the aqueous cleavage of the Si-O bond of Si(OH)3-OH by HO2⁻ (keeping its O-O bond) (3 additional explicit H₂O, etchant at 1 mol L⁻¹, associative reaction path) was studied in PBE0-D3(BJ)/SMD//B3LYP-D4 (remark: this method missed its lab check), where its largest free energy barrier at 25 °C measured from the reactants or any preceding minimum equals 62.8 kJ/mol and its log10 of the per-bond transition state theory rate in s⁻¹ at 25 °C in 1 M etchant equals 1.8.

the Si-N acid hydrolysis step in wet etching of H-rich nitride or polysilazane by aqueous H3O⁺ (cluster model SiH3-NHSiH3) (microsolvated by 3 extra waters, 1 mol/L etchant, associative route, not the most favorable path found) was studied in r2SCAN-D4/SMD//B3LYP-D4 (remark: this method missed its lab check; rough, as a constrained structure stands in for a saddle; ωB97M-V's Si-N barriers are far below those from measured etch rates), where its largest free energy barrier at 25 °C measured from the reactants or any preceding minimum equals 42.2 kJ/mol.

Within ωB97M-V/C-PCM//B3LYP-D4, the aqueous cleavage of the Si-O bond of Si(OH)2-O in the ring Si(OH)2O(SiH2O)4 (a cluster model of SiO2) by HF2⁻ (3 additional explicit H₂O, etchant at 1 mol L⁻¹, associative reaction path) (remark: this method missed its lab check) is found to have a largest free energy barrier at 25 °C measured from the reactants or any preceding minimum of 49.1 kJ/mol and a log10 of the per-bond transition state theory rate in s⁻¹ at 25 °C in 1 M etchant of 4.2.

Si-O cleavage by aqueous HF/HCl in a Si(OSiH3)2F-OSiH3 cluster representing SiO2 (3 extra explicit H2O, [preassociated etchant] = 1 M, associative mechanism) was studied in LC-ωPBE-D3(BJ)/SMD//B3LYP-D4 (remark: this method missed its lab check), where its largest free energy barrier at 25 °C measured from the reactants or any preceding minimum equals 65.3 kJ/mol and its decadic logarithm of the Eyring–Polanyi rate per bond in s⁻¹ at 25 °C with the pre-formed etchant complex at 1 mol dm⁻³ equals 1.3.

aqueous Si–N hydrolysis (cluster: Si(NH2)3-N(CH3)SiH3, model for: SiCN, reagent: H2O, assisting species: H3PO4) (3 additional explicit H₂O, etchant at 1 mol L⁻¹, associative reaction path) was studied in LC-ωPBE-D3(BJ)/SMD//B3LYP-D4 (remark: this method missed its lab check; probably overstates the barrier, as another protonated group would leave first; rough, as its top isn't a saddle; B3LYP-D4 and ωB97M-V disagree, so the saddle may be misplaced; ωB97M-V's Si-N barriers are far below those from measured etch rates), where its largest free energy barrier at 25 °C measured from the reactants or any preceding minimum equals 84.8 kJ/mol and its log10 of the per-bond transition state theory rate in s⁻¹ at 25 °C in 1 M etchant equals -2.1.

Within PBE0-D3(BJ)/SMD//B3LYP-D4, the aqueous cleavage of the Ti-O bond of Ti(OH)3-OTi(OH)3 (a cluster model of TiO2) by HO2⁻ (keeping its O-O bond) (3 further explicit waters, etchant at 1 mol/L, a path on which the metal first binds the new group) (remark: this method missed its lab check; the metal has fewer neighbors than in many solids, so may react far more easily than its film; the metal may hold too few waters; ωB97M-V's barriers on metals are below measured ones; forms with a further bridge, which can be much lower, were left out) is found to have a largest free energy barrier at 25 °C measured from the reactants or any preceding minimum of 52.3 kJ/mol and a log10 of the per-bond transition state theory rate in s⁻¹ at 25 °C in 1 M etchant of 3.6.

aqueous-phase oxidation of the Ge-H bond in the GeH(GeH3)2-H cluster model of Ge by the HO2⁻ anion (4 additional explicit water molecules, 1 M etchant, single-step oxidation) was studied in PBE0-D3(BJ)/SMD//B3LYP-D4 (remark: this method missed its lab check; B3LYP-D4 and ωB97M-V disagree, so the saddle may be misplaced; ωB97M-V's barriers for Ge and SiGe are far above those from measured etch rates), where its largest free energy barrier at 25 °C measured from the reactants or any preceding minimum equals 104.5 kJ/mol and its log10 of the per-bond transition state theory rate in s⁻¹ at 25 °C in 1 M etchant equals -5.5.

rupture of the Si–O bond of Si(OH)2F-OSi(OH)3 (a molecular model of SiO2) by H2PO4⁻-assisted water attack in aqueous medium (3 additional explicit H₂O, etchant at 1 mol L⁻¹, associative reaction path) was studied in PBE0-D3(BJ)/SMD//B3LYP-D4 (remark: this method missed its lab check), where its largest free energy barrier at 25 °C measured from the reactants or any preceding minimum equals 65.0 kJ/mol and its log10 of the per-bond transition state theory rate in s⁻¹ at 25 °C in 1 M etchant equals 1.4.

Within DLPNO-CCSD(T)/CBS//B3LYP-D4 plus ωB97M-V/SMD solvation, neutral In–As bond hydrolysis in In(OH)2(H2O)–AsH2 (InAs cluster model) in water (+3 explicit H2O, pure H2O, hydrolysis) (remark: this method missed its lab check; the metal has fewer neighbors than in many solids, so may react far more easily than its film; the metal may hold too few waters; ωB97M-V's barriers on metals are below measured ones) is found to have a largest free energy barrier at 25 °C measured from the reactants or any preceding minimum of 107.7 kJ/mol and a decadic logarithm of the Eyring–Polanyi rate per bond in s⁻¹ at 25 °C in neat water of -6.1.

the aqueous cleavage of the Y-O bond of Y(OH)2(H2O)-OSi(OH)3 (a cluster model of a silicate of Y) by HF with H3O⁺ (3 further explicit waters, etchant at 1 mol/L, its parts already together, a path on which the metal first binds the new group) was studied in r2SCAN-D4/SMD//B3LYP-D4 (remark: this method missed its lab check; the metal has fewer neighbors than in many solids, so may react far more easily than its film; the metal may hold too few waters; ωB97M-V's barriers on metals are below measured ones; forms with a further bridge, which can be much lower, were left out), where its largest free energy barrier at 25 °C measured from the reactants or any preceding minimum equals 45.9 kJ/mol and its decadic logarithm of the Eyring–Polanyi rate per bond in s⁻¹ at 25 °C with the pre-formed etchant complex at 1 mol dm⁻³ equals 4.8.

Within r2SCAN-D4/SMD//B3LYP-D4, the breaking of the Si-N bond by NH2O⁻(aq) in SiN_x modeled as the cluster Si(NH2)2F-NHSiH3 (microsolvated by 3 extra waters, 1 mol/L etchant, associative route, not the most favorable path found) (remark: this method missed its lab check; ωB97M-V's Si-N barriers are far below those from measured etch rates) is found to have a largest free energy barrier at 25 °C measured from the reactants or any preceding minimum of 73.3 kJ/mol.

aqueous Si–N cleavage of the Si(NHSiH3)2(NH2)-NHSiH3 cluster model of SiN_x with water as the reactant and H3PO4 as the promoter (microsolvated by 3 extra waters, 1 mol/L etchant, associative route, not the most favorable path found) was studied in PBE0-D3(BJ)/SMD//B3LYP-D4 (remark: this method missed its lab check; ωB97M-V's Si-N barriers are far below those from measured etch rates), where its largest free energy barrier at 25 °C measured from the reactants or any preceding minimum equals 35.0 kJ/mol.

Si–C bond scission in SiF3-CH3, a molecular model of low-k organosilicate glass, via acidic hydrolysis with H3O⁺ in water (4 additional explicit H₂O, etchant at 1 mol L⁻¹, associative reaction path) was studied in r2SCAN-D4/SMD//B3LYP-D4 (remark: this method missed its lab check; probably too high, as the hydronium must stay beside the bond), where its largest free energy barrier at 25 °C measured from the reactants or any preceding minimum equals 151.5 kJ/mol and its log10 of the per-bond transition state theory rate in s⁻¹ at 25 °C in 1 M etchant equals -13.7.

the aqueous cleavage of the Si-O bond of Si(OPO(OH)2)(OSiH3)2-OSiH3 (a cluster model of SiO2) by HF2⁻ (3 additional explicit H₂O, etchant at 1 mol L⁻¹, associative reaction path) was studied in LC-ωPBE-D3(BJ)/SMD//B3LYP-D4 (remark: this method missed its lab check), where its largest free energy barrier at 25 °C measured from the reactants or any preceding minimum equals 32.2 kJ/mol and its log10 of the per-bond transition state theory rate in s⁻¹ at 25 °C in 1 M etchant equals 7.2.

Within ωB97M-V/SMD//B3LYP-D4, the breaking of the Si-N bond by NH2O⁻(aq) in SiN_x modeled as the cluster Si(NH2)3-NHSiH3 (3 additional explicit H₂O, etchant at 1 mol L⁻¹, associative reaction path) (remark: this method missed its lab check; ωB97M-V's Si-N barriers are far below those from measured etch rates) is found to have a largest free energy barrier at 25 °C measured from the reactants or any preceding minimum of 60.0 kJ/mol, a log10 of the per-bond transition state theory rate in s⁻¹ at 25 °C in 1 M etchant of 2.3 and a log10 k_Eyring (second order, per bond, k in L mol⁻¹ s⁻¹, dilute limit, 25 °C) of 2.3.

the aqueous oxidation of the Si-P bond of SiH2(OH)-PH2 (a cluster model of phosphorus-doped silicon) by peracetic acid (explicit solvation by 3 extra waters, 1 molar etchant, oxidation in more than one elementary step) was studied in ωB97M-V/SMD//B3LYP-D4 (remark: this method missed its lab check; B3LYP-D4 and ωB97M-V disagree, so the saddle may be misplaced), where its largest free energy barrier at 25 °C measured from the reactants or any preceding minimum equals 93.5 kJ/mol, its log10 of the per-bond transition state theory rate in s⁻¹ at 25 °C in 1 M etchant equals -3.6 and its log10 k_Eyring (second order, per bond, k in L mol⁻¹ s⁻¹, dilute limit, 25 °C) equals -3.6.